Compound & Symmetry & Method & Result \\
\hline
orthorhombic Zn2NI & Pnma, No. 62 & r2SCAN meta-GGA & N-site V_zz -0.83 ×10²¹ V/m²; η of the EFG at N 0.25; absolute value of eQV_zz/h at the nitrogen nucleus 0.410 MHz; highest NQR transition frequency for N 0.333 MHz; I-site V_zz -8.62 ×10²¹ V/m²; η of the EFG at I 0.63 \\
tetragonal Sr2Pt3ZnGa4 intermetallic & P-4m2, No. 115 & r2SCAN meta-GGA & L* value 83; CIE 1976 a* coordinate 0.00; CIELAB b* 2; chroma in the CIE L*a*b* colour space 2 \\
MgZnFe4O8 & R3m & HSE06 hybrid DFT & largest unsigned sphere-projected magnetic moment among iron sites 4.01 μ_B; largest unsigned sphere-projected magnetic moment among oxygen sites 0.33 μ_B \\
Na2Sc2NpSe6 & C2/m & r2SCAN+rVV10 & maximum local spin magnetic moment μ_spin within a sphere 3.04 μ_B \\
ZnMoO4 & P21/c & r2SCAN meta-GGA & C44 26.6 GPa; C55 30.8 GPa; C66 21.2 GPa; C15 -11.0 GPa; C25 -4.0 GPa; C35 -15.8 GPa \\
SrMnSbO6 & P312 & r2SCAN+U & (ρλ)_max (worst transport axis) 99.1 ×10⁻¹⁶ Ω m²; degree of transport spin polarisation 100 % \\
orthorhombic Ca4Au3Al intermetallic & Pmm2, No. 25 & r2SCAN meta-GGA & interband part of Im ε(ω) at a photon energy of 0.5 eV 79; interband part of Im ε(ω) at a photon energy of 0.75 eV 45; interband part of Im ε(ω) at a photon energy of 1 eV 27; interband part of Im ε(ω) at a photon energy of 1.25 eV 16; interband part of Im ε(ω) at a photon energy of 1.5 eV 12; interband part of Im ε(ω) at a photon energy of 2 eV 7.7 \\
monoclinic Ag2GaSe3 (silver gallium selenide) & Cc, No. 9 & r2SCAN+rVV10 & bulk modulus B_0 60 GPa \\
orthorhombic Ba2AgZn2Al intermetallic & Ibam, No. 72 & r2SCAN meta-GGA & ε′(633 nm) -5.4; ε_2 at 633 nm 17 \\
tetragonal ZrRb2Br2Cl4 & I4/mmm, No. 139 & r2SCAN+rVV10 & m_e* in the ab plane 2.8 m0; effective electron mass in the c direction 1.2 m0 \\
tetragonal Bi2Ni4ZrHf2Sb2 & I-42m, No. 121 & r2SCAN meta-GGA & atomic volume 20.6 Å^3/atom \\
tetragonal Ca2Pt4AuGa3 intermetallic & P-4m2, No. 115 & r2SCAN meta-GGA & Ca 3d projected DOS at the Fermi level (states/eV per Ca atom) 0.25; Pt 5d projected DOS at the Fermi level (states/eV per Pt atom) 0.22; Au 5d projected DOS at the Fermi level (states/eV per Au atom) 0.13; Ga 4s projected DOS at the Fermi level (states/eV per Ga atom) 0.10; Ga 4p projected DOS at the Fermi level (states/eV per Ga atom) 0.40 \\
orthorhombic Sc4GeCBi & Cmcm, No. 63 & r2SCAN meta-GGA & atomic volume 20.4 Å^3/atom \\
trigonal CsCuMn2Cl8 (cesium copper manganese chloride) & P-3, No. 147 & r2SCAN+U+rVV10 & density-of-states mass of conduction electrons 4.8 m0; CB effective density of states at room temperature 2.6e+20 cm⁻³; energy offset of the next same-spin conduction band 0.02 eV; spin splitting between the conduction band edges 3.87 eV; effective mass (holes) 3.1 m0; density-of-states mass m_d* for holes 3.1 m0 \\
orthorhombic YCuSnSe3 (yttrium copper tin selenide) & Cmcm, No. 63 & r2SCAN meta-GGA & Sn-site V_zz -3.92 ×10²¹ V/m²; η of the EFG at Sn 0.24 \\
α-SnMnLi2S4 & - & r2SCAN meta-GGA & bulk modulus B_0 39 GPa \\
ZnTiSb2O6 & P1 & r2SCAN meta-GGA & Sb 5p orbital occupancy per atom 1.5; occupied Sb 5p band centre relative to the VBM -3.74 eV; O 2p orbital occupancy per atom 5.0; occupied O 2p band centre relative to the VBM -3.29 eV \\
rhombohedral Ca2Co2Ni15 intermetallic & R-3m, No. 166 & r2SCAN meta-GGA & absolute value of eQV_zz/h at the cobalt nucleus 44.6 MHz; highest NQR transition frequency for Co 9.56 MHz \\
YNb6Sn6 & P6/mmm & r2SCAN meta-GGA & DOS at the Fermi level 0.17 per eV per atom \\
NH4AgMoSe4 & P1 & r2SCAN+rVV10 & mean Bader basin volume V_Bader of Ag 21.4 Å3; mean Bader basin volume V_Bader of Mo 15.5 Å3; mean Bader basin volume V_Bader of N 15.7 Å3; mean Bader basin volume V_Bader of H 3.3 Å3; mean Bader basin volume V_Bader of Se 33.0 Å3 \\
Ta4Pd3Se16 & C2/m & r2SCAN+rVV10 & Ta–Se nearest-neighbor distance 2.44 Å; Pd–Se nearest-neighbor distance 2.50 Å \\
trigonal Na3Bi2Cl9 (sodium bismuth chloride) & P321, No. 150 & r2SCAN with spin–orbit coupling & r2SCAN gap with SOC 2.54 eV \\
monoclinic Pd2Ni2TiZrHfAs4 & Pm, No. 6 & r2SCAN meta-GGA & Hf 5d projected DOS at the Fermi level (states/eV per Hf atom) 0.10; Zr 4d projected DOS at the Fermi level (states/eV per Zr atom) 0.15; Ti 3d projected DOS at the Fermi level (states/eV per Ti atom) 0.23; Ni 3d projected DOS at the Fermi level (states/eV per Ni atom) 0.12; Pd 4d projected DOS at the Fermi level (states/eV per Pd atom) 0.054; As 4s projected DOS at the Fermi level (states/eV per As atom) 0.003 \\
Ba2InTaS6 & P21/c & r2SCAN+rVV10 shifted to the HSE06 gap & principal refractive index at 589 nm (axis close to the bc-plane normal) 3.72; refractive index n for 589 nm light polarised at 7° to the c axis 3.76; b-axis refractive index at 589 nm 3.81 \\
CaYIr6B4 & Pmmm & r2SCAN meta-GGA & magnetization 0.013 T; spin polarization at the Fermi level 7 % \\
SrPd3Rh4O12 & Im-3 & r2SCAN meta-GGA & local magnetic moment on Pd 0.08 μ_B; local magnetic moment on Rh 0.20 μ_B; local magnetic moment on O 0.07 μ_B \\
monoclinic Rb4CuAuAs2 (rubidium copper gold arsenide) & C2/m, No. 12 & r2SCAN+rVV10 & Rb-site V_zz -3.06 ×10²¹ V/m²; η of the EFG at Rb 0.38; absolute value of eQV_zz/h at the rubidium nucleus 9.89 MHz; highest NQR transition frequency for Rb 5.07 MHz; Cu-site V_zz -8.63 ×10²¹ V/m²; η of the EFG at Cu 0.01 \\
hexagonal NiZn2Ga intermetallic & P63/mmc, No. 194 & r2SCAN meta-GGA & reflectance at 450 nm 56 %; reflectance at 550 nm 55 %; reflectance at 633 nm 51 %; reflectance at 650 nm 51 % \\
rhombohedral Sr3CaPd8 intermetallic & R3m, No. 160 & r2SCAN meta-GGA & Sr 4d projected DOS at the Fermi level (states/eV per Sr atom) 0.21; Ca 3d projected DOS at the Fermi level (states/eV per Ca atom) 0.12; Pd 4d projected DOS at the Fermi level (states/eV per Pd atom) 0.28 \\
monoclinic Ag2Pb2US6 (silver lead uranium sulfide) & C2/m, No. 12 & r2SCAN+rVV10 & density-of-states mass of conduction electrons 24 m0; CB effective density of states at room temperature 2.9e+21 cm⁻³; energy separation between the two lowest conduction bands 0.23 eV; effective mass (holes) 0.83 m0; density-of-states mass m_d* for holes 1.4 m0; effective density of states for holes at room temperature 4e+19 cm⁻³ \\
tetragonal MgIrGe (magnesium iridium germanide) & P4/nmm, No. 129 & r2SCAN meta-GGA & ΔH_f -0.47 eV atom⁻¹ \\
RhPd3Zn4 & Pmmm & r2SCAN meta-GGA & (ρλ)_max (worst transport axis) 19.1 ×10⁻¹⁶ Ω m² \\